Simulation summary

We ran r²SCAN+rVV10 on TeO$_{3}$ [R32, #155] and found that its bulk modulus B$_{0}$ is 146 GPa. We ran r²SCAN on CoTa$_{6}$B$_{2}$ [P-62m, #189] and found that its bulk modulus B$_{0}$ is 239 GPa. We ran r²SCAN on Th$_{3}$GeO$_{4}$ [R-3m, #166] and found that its bulk modulus B$_{0}$ is 152 GPa. We ran r²SCAN on IrMgY [P-62m, #189] and found that its bulk modulus B$_{0}$ is 100 GPa. We ran r²SCAN on WC-type ZrTe and found that its bulk modulus B$_{0}$ is 100 GPa. We ran r²SCAN on Fe$_{4}$Ti$_{3}$ZrSb$_{4}$ [P-43m, #215] and found that its bulk modulus B$_{0}$ is 104 GPa. We ran r²SCAN on Ga$_{3}$CuY [I4mm, #107] and found that its bulk modulus B$_{0}$ is 95 GPa. We ran r²SCAN on Ga$_{2}$Ti$_{5}$N [I4/mmm, #139] and found that its bulk modulus B$_{0}$ is 147 GPa. When Nb$_{2}$LuRb$_{2}$CsO$_{8}$ [P-3m1, #164] is calculated with r²SCAN, the bulk modulus B$_{0}$ is 47 GPa. When SrCdSbF [P4/nmm] is calculated with r²SCAN+rVV10, the bulk modulus B$_{0}$ is 50 GPa. When InHf$_{2}$B [P6$_{3}$/mmc, #194] is calculated with r²SCAN, the bulk modulus B$_{0}$ is 109 GPa. We ran r²SCAN on Ge$_{2}$Si$_{2}$O$_{7}$ [P2$_{1}$, #4] and found that its bulk modulus B$_{0}$ is 15 GPa. When ErIr2Pt [P4/mmm] is calculated with PBEsol, the bulk modulus B$_{0}$ is 235 GPa. We ran r²SCAN on double perovskite InSr$_{2}$SbO$_{6}$ and found that its bulk modulus B$_{0}$ is 153 GPa. When CdIn2GeN4 [I-42m] is calculated with r²SCAN, the bulk modulus B$_{0}$ is 150 GPa. When LaYScAlO6 [P-1] is calculated with r²SCAN, the bulk modulus B$_{0}$ is 186 GPa.